DFT results

## NiPd6Al2 (Fmmm)
r2SCAN meta-GGA results
stiffness coefficient c44: 86.4 GPa
stiffness coefficient c55: 60.2 GPa
stiffness coefficient c66: 93.8 GPa

## Y6Al2ON (Fm-3m)
r2SCAN meta-GGA results
stiffness coefficient c11: 182 GPa
stiffness coefficient c12: 45.6 GPa
stiffness coefficient c44: 64.0 GPa

## NbW2 (P-3m1)
r2SCAN meta-GGA results
stiffness coefficient c11: 411 GPa
stiffness coefficient c12: 190 GPa
stiffness coefficient c13: 208 GPa
stiffness coefficient c33: 390 GPa
stiffness coefficient c44: 125 GPa
stiffness coefficient c14: 21.2 GPa

## V5W5Si6 (Cm)
r2SCAN meta-GGA results
stiffness coefficient c44: 125 GPa
stiffness coefficient c55: 159 GPa
stiffness coefficient c66: 126 GPa
stiffness coefficient c15: 3.2 GPa
stiffness coefficient c25: 0.4 GPa
stiffness coefficient c35: 0.9 GPa

## AgInSiS4 (I-4)
r2SCAN meta-GGA results
stiffness coefficient c11: 52.9 GPa
stiffness coefficient c12: 22.3 GPa
stiffness coefficient c13: 34.8 GPa
stiffness coefficient c33: 51.9 GPa
stiffness coefficient c44: 21.4 GPa
stiffness coefficient c66: 16.4 GPa

## La5CuAg4 (P4/mmm)
r2SCAN meta-GGA results
stiffness coefficient c11: 74.3 GPa
stiffness coefficient c12: 43.7 GPa
stiffness coefficient c13: 45.5 GPa
stiffness coefficient c33: 72.7 GPa
stiffness coefficient c44: 22.2 GPa
stiffness coefficient c66: 21.6 GPa

## Ti2NiIr2AgAl2 (P-4m2)
r2SCAN meta-GGA results
stiffness coefficient c11: 309 GPa
stiffness coefficient c12: 99.9 GPa
stiffness coefficient c13: 177 GPa
stiffness coefficient c33: 233 GPa
stiffness coefficient c44: 112 GPa
stiffness coefficient c66: 35.3 GPa

## C13H9BrN2 (P-1)
r2SCAN+rVV10 results
stiffness coefficient c24: -3.0 GPa
stiffness coefficient c25: 0.1 GPa
stiffness coefficient c26: -3.8 GPa
stiffness coefficient c34: 2.3 GPa
stiffness coefficient c35: 1.7 GPa
stiffness coefficient c36: -1.8 GPa

## C30H28CuN8O6S2 (P-1)
r2SCAN+rVV10 results
stiffness coefficient c24: 1.1 GPa
stiffness coefficient c25: -0.6 GPa
stiffness coefficient c26: 1.3 GPa
stiffness coefficient c34: 0.5 GPa
stiffness coefficient c35: -1.5 GPa
stiffness coefficient c36: 2.1 GPa

## RbCr5Te8 (C2/m)
r2SCAN+rVV10 results
stiffness coefficient c11: 62.3 GPa
stiffness coefficient c12: 23.5 GPa
stiffness coefficient c13: 28.2 GPa
stiffness coefficient c22: 82.6 GPa
stiffness coefficient c23: 28.4 GPa
stiffness coefficient c33: 60.5 GPa

## C9H14Br2O2 (P-1)
r2SCAN+rVV10 results
stiffness coefficient c11: 20.8 GPa
stiffness coefficient c12: 6.0 GPa
stiffness coefficient c13: 7.7 GPa
stiffness coefficient c22: 20.1 GPa
stiffness coefficient c23: 6.6 GPa
stiffness coefficient c33: 21.4 GPa

## RaGe6N8 (Imm2)
r2SCAN meta-GGA results
stiffness coefficient c11: 227 GPa
stiffness coefficient c12: 80.7 GPa
stiffness coefficient c13: 68.3 GPa
stiffness coefficient c22: 258 GPa
stiffness coefficient c23: 63.4 GPa
stiffness coefficient c33: 296 GPa

## Co2FeF8 (Fmm2)
r2SCAN+U results
stiffness coefficient c44: 16.4 GPa
stiffness coefficient c55: 54.5 GPa
stiffness coefficient c66: 35.4 GPa

## Ga2I3 (P21/c)
r2SCAN+rVV10 results
stiffness coefficient c44: 9.0 GPa
stiffness coefficient c55: 6.6 GPa
stiffness coefficient c66: 8.6 GPa
stiffness coefficient c15: -0.9 GPa
stiffness coefficient c25: -1.9 GPa
stiffness coefficient c35: 1.6 GPa

## SrVSiO5 (C2/c)
r2SCAN+U results
stiffness coefficient c44: 27.2 GPa
stiffness coefficient c55: 98.8 GPa
stiffness coefficient c66: 59.5 GPa
stiffness coefficient c15: 51.0 GPa
stiffness coefficient c25: 5.3 GPa
stiffness coefficient c35: -29.1 GPa

## KNaPt(CN)4·3H2O (Cc)
r2SCAN+rVV10 results
stiffness coefficient c46: 1.8 GPa